{"formula": "Ta2V", "sg": "I4/mmm", "xc": "PBEsol", "remark": "without LO-TO splitting", "maximum zone-center phonon frequency (no LO-TO splitting) [1/cm]": 217}
{"formula": "PbCd₂SSeTe", "sg": "No. 107", "xc": "r2SCAN", "calculated bandgap energy [eV]": 0.00}
{"formula": "MoVF₆", "sg": "No. 148", "case": "+2.25% uniaxial strain along [11-20]", "xc": "OFR2", "maximum spin magnetic moment on a single atom [Bohr magnetons]": 2.479}
{"formula": "Cs2ScInTe4", "sg": "C2", "xc": "r2SCAN+D3(BJ)-ATM", "mean atomic volume [A^3/atom]": 43.6}
{"formula": "ordered Ga₀.₂₅Al₀.₇₅P₀.₇₅As₀.₂₅", "sg": "No. 25", "xc": "r2SCAN", "frequency of the lowest Γ-point optical mode (negative values denote imaginary frequencies) [1/cm]": 90.93, "orientation-averaged phonon thermal conductivity at 300 K [W/mK]": 46.85, "isotopically pure lattice thermal conductivity κ_pure at 300 K, averaged over x, y and z [W/mK]": 47.64}
{"formula": "InP (indium phosphide)", "case": "-1% biaxial strain in the (110) plane", "xc": "LDA+SOC", "strain energy [meV per atom]": 2.103, "average in-plane stress (tensile positive) [GPa]": -1.376}
{"formula": "ordered Mg₀.₂₅Hg₀.₂₅Zn₀.₅Te", "sg": "No. 156", "xc": "r2SCAN", "mean atomic volume [A^3/atom]": 31.5}
{"formula": "AgCuB₂S₄", "sg": "No. 82", "case": "+2.4% biaxial strain in the (100) plane, other dimensions held", "xc": "PBEsol", "remark": "without LO-TO splitting", "maximum zone-center phonon frequency (no LO-TO splitting) [1/cm]": 614}
{"formula": "In4Sn", "sg": "C2/m", "case": "+1.5% biaxial strain in the (001) plane", "xc": "PBEsol", "density of states within about 0.2 eV of the Fermi energy [states/eV per atom]": 0.453, "average in-plane stress (tensile positive) [GPa]": 1.287}
{"formula": "Y2CuZnP2O2", "sg": "P-4m2", "case": "on the lattice of Y2CuZnAs2O2", "xc": "r2SCAN", "remark": "without LO-TO splitting", "maximum zone-center phonon frequency (no LO-TO splitting) [1/cm]": 528}
{"formula": "Rb2HfBr6", "sg": "I4/m", "xc": "PET-MAD-S 1.6 (machine-learned potential)", "E_form [eV per atom]": -2.00}
{"formula": "Pt₂Ta", "sg": "No. 71", "case": "at 12 GPa", "xc": "HSEsol", "frequency of the lowest Γ-point optical mode (negative values denote imaginary frequencies) [1/cm]": 123.5}
{"formula": "AlW₄C₂As", "sg": "No. 187", "xc": "MACE-MPA-0 (machine-learned potential)", "remark": "without LO-TO splitting", "maximum zone-center phonon frequency (no LO-TO splitting) [1/cm]": 415}
{"formula": "Nb₂Hf₂CN₃", "sg": "No. 47", "xc": "OFR2", "remark": "doubtful: it includes the strain energy of another functional's geometry", "E_form [eV per atom]": -1.48}
{"formula": "CoIr₅", "sg": "No. 123", "xc": "HISS", "density of states within about 0.4 eV of the Fermi energy [states/eV per atom]": 0.538, "electron spin polarization in an energy window around EF [%]": 3.94, "maximum spin magnetic moment on a single atom [Bohr magnetons]": 2.457}
{"formula": "Ni₄YGe", "sg": "No. 65", "xc": "PET-OMat-S (machine-learned potential)", "frequency of the lowest Γ-point optical mode (negative values denote imaginary frequencies) [1/cm]": 102.6}